Computed values

## MnP-type NiSi (Pnma), (001) surface, 11.0 Å film
revPBE results
near-Fermi-level density of states (DOS, window half-width ≈ 0.2 eV): 0.375 states/eV per atom

## PdPtGeSi (100) surface (Pmn21), 7.2 Å thick layer
r2SCAN+rVV10 results
near-Fermi-level density of states (DOS, window half-width ≈ 0.2 eV): 0.372 states/eV per atom

## FeB-type TiSi (Pnma), (010) surface, 5.4 Å film
RPBE results
near-Fermi-level density of states (DOS, window half-width ≈ 0.2 eV): 0.588 states/eV per atom

## PbTl3 (0001) surface (P63/mmc), 5.6 Å thick layer
rev-vdW-DF2 results
remark: doubtful
near-Fermi-level density of states (DOS, window half-width ≈ 0.2 eV): 0.686 states/eV per atom

## Ti2NBr (P-6m2), (11-20) surface, 9.3 Å film
DFT (PBE) results
near-Fermi-level density of states (DOS, window half-width ≈ 0.2 eV): 0.812 states/eV per atom

## CoTiSi (001) surface (Pnma), 13.8 Å thick layer
r2SCAN meta-GGA results
near-Fermi-level density of states (DOS, window half-width ≈ 0.2 eV): 0.963 states/eV per atom

## InGaNSb (Cm), sheet, 1 layer
DFT-LDA results
remark: doubtful
near-Fermi-level density of states (DOS, window half-width ≈ 0.2 eV): 0.215 states/eV per atom

## CuAg (11-20) surface (P3m1), 4.1 Å thick layer
r2SCAN meta-GGA results
near-Fermi-level density of states (DOS, window half-width ≈ 0.2 eV): 0.266 states/eV per atom

## CoReB, (100) film, ~8 Å thick, outermost Co replaced by Pt
DFT (PBEsol) results
near-Fermi-level density of states (DOS, window half-width ≈ 0.2 eV): 0.684 states/eV per atom

## ZrSnTe4 (P2/m), sheet, 2 layers
rev-vdW-DF2 results
near-Fermi-level density of states (DOS, window half-width ≈ 0.2 eV): 0.387 states/eV per atom

## NbSiC2 (11-20) surface (P3m1), 8.0 Å thick layer
r2SCAN meta-GGA results
near-Fermi-level density of states (DOS, window half-width ≈ 0.2 eV): 0.274 states/eV per atom

## BiGaFeMn (100) surface (Pmn21), 6.2 Å thick layer
DFT (PBEsol) results
near-Fermi-level density of states (DOS, window half-width ≈ 0.2 eV): 0.733 states/eV per atom
spin polarisation near the Fermi level: -37.06 %
highest spin magnetic moment among all atomic sites: 3.247 Bohr magnetons

## PtTe (10-11) surface (R-3m), 13.5 Å thick layer
DFT (PBEsol) results
remark: doubtful
near-Fermi-level density of states (DOS, window half-width ≈ 0.2 eV): 0.525 states/eV per atom

## ordered W0.5Mo0.5GeSi (010) surface (Amm2), 4.6 Å thick layer
revPBE results
near-Fermi-level density of states (DOS, window half-width ≈ 0.2 eV): 0.691 states/eV per atom

## ordered Hf0.5Zr0.5N (110) surface (P4/mmm), 4.5 Å thick layer
DFT (PBEsol) results
near-Fermi-level density of states (DOS, window half-width ≈ 0.2 eV): 0.486 states/eV per atom

## hcp Ag (P63/mmc), (0001) surface, 12.0 Å film
SCC-DFTB (tight binding) results
near-Fermi-level density of states (DOS, window half-width ≈ 0.2 eV): 0.361 states/eV per atom

## fluorite-type CuAl2 (110) surface (Fm-3m), 10.1 Å thick layer
PBEsol+D3 results
remark: doubtful
near-Fermi-level density of states (DOS, window half-width ≈ 0.2 eV): 0.323 states/eV per atom

## CuSnO2 (P4mm)
PBE+D3(BJ) results
near-Fermi-level density of states (DOS, window half-width ≈ 0.2 eV): 0.434 states/eV per atom
average electron speed at the Fermi level: 3.304 10⁵ m/s

## RhPtAl2 (P4/mmm), (110) surface, 11.0 Å film
DFT (PBEsol) results
near-Fermi-level density of states (DOS, window half-width ≈ 0.2 eV): 0.367 states/eV per atom

## Nb6AsP5 (010) surface (Imm2), 10.0 Å thick layer
DFT (PBE) results
near-Fermi-level density of states (DOS, window half-width ≈ 0.2 eV): 0.563 states/eV per atom

## FeSi-type GaPt (001) surface, 9.9 Å thick layer
vdW-DF results
near-Fermi-level density of states (DOS, window half-width ≈ 0.2 eV): 0.354 states/eV per atom

## MoNb (100) surface (P2/m), 9.3 Å thick layer
DFT (PBE) results
near-Fermi-level density of states (DOS, window half-width ≈ 0.2 eV): 0.674 states/eV per atom

## C54 titanium disilicide (001) surface (Fddd), 4.3 Å thick layer
DFT (PBE) results
near-Fermi-level density of states (DOS, window half-width ≈ 0.2 eV): 0.799 states/eV per atom

## ZrSi2, (110) film, about 7 Å thick
revPBE results
remark: doubtful
near-Fermi-level density of states (DOS, window half-width ≈ 0.2 eV): 0.393 states/eV per atom